DFT results

Experimentally, undoped Sc2Se3 (Fddd) has a band gap of 2.13 eV. Sn substituting for Sc (SnSc) (site 3 of 3) in Sc₂Se₃ [R-3] (site fraction 1/16) was studied in SCAN+rVV10, where its computed widest gap near the Fermi level equals 0.516 eV and its computed gap between filled and empty levels equals 0.150 eV.
The (110) surface of SrSnS2 [P21/m] (8.8 Å film) was studied in vdW-DF2 (remark: doubtful: it includes the strain energy of another functional's geometry), where its surface energy equals 0.35 J/m2.
Within HSE06, the (001) facet of Hf₂Ta₃ [C2/m] (14.5 Å thick layer) (remark: doubtful: it includes the strain energy of another functional's geometry) is found to have a surface energy of 2.25 J/m2.
Within r2SCAN, a (101)-oriented slab of W₂Cr (roughly 12 Å in thickness, a {310} face of the cubic parent, outermost tungsten substituted with manganese) (remark: doubtful) is found to have a net magnetic moment of 0.33 μB/atom.
A (110) film of TaRh2Al (about 10 Å thick, with Ga for the outermost Al) was studied in HSE06, where its computed band gap equals 0.00 eV.
Sn substituting for As (SnAs) in Pt₅NiAs [Pmmm] (site fraction 1/4) was studied in HSEsol, where its density of states within about 0.4 eV of the Fermi level equals 0.372 states/eV per atom, its net spin moment of the cell equals 0.000 μB and its largest spin moment on one atom equals 1.577 μB.
Within rev-vdW-DF2, the (010) facet of ordered Sn₁.₅Ge₂.₅C [Imm2] (7.7 Å thick layer) is found to have a surface energy of 0.72 J/m2.
Cd substituting for Cu in 3R beta-CuCNS [R3m] (6.25% Cd) was studied in PBEsol, where its net spin moment of the cell equals 1 μB and its largest spin moment on one atom equals 0.150 μB.
Within r²SCAN+SOC, the neutral Ba vacancy (VBa) in Ba₂Au₄AgSi₃ [P-4m2] (cell size N_atoms = 30) is found to have a density of states within about 0.4 eV of the Fermi level of 0.412 states/eV per atom.
The (001) facet of SrHN [Cmcm] (16.3 Å thick layer) was studied in HISS, where its computed smallest direct gap equals 2.792 eV.
Sr₅Au₂Sn₅ [C2/m] was studied in r²SCAN+SOC, where its density of states within about 0.4 eV of the Fermi level equals 0.497 states/eV per atom.
Rb4KF5 [I4/m] was studied in rev-vdW-DF2, where its computed band gap equals 5.52 eV.
La substituting for Sr in SrMgPt2Zn [I-4m2] (1 in 5) was studied in HSE06, where its density of states within about 0.4 eV of the Fermi level equals 0.315 states/eV per atom.
Within PBEsol, Fe₅CoPt₂ [I4/mmm] is found to have a density of states within about 0.4 eV of the Fermi level of 1.170 states/eV per atom, a spin polarisation near the Fermi level of -26.55 % and a largest spin moment on one atom of 2.636 μB.
Within r²SCAN+D3(BJ), VPd₂Zn [P4/mmm] is found to have a volume of 13.7 Å³/atom.
Experimentally, Al2O3 (phase not stated) has an electron affinity of 1.35 eV. The (001) facet of Al₂O₃ [P2₁/c] (10.1 Å thick layer) was studied in LDA, where its electron affinity equals 5.21 eV.